Na5HClF3 [Cm, #8] was studied in DFT-PBEsol, where its ΔH_mix relative to Na5HF4 (C2/m) and Na5HCl4 (C2/m) equals 37.76 meV/atom.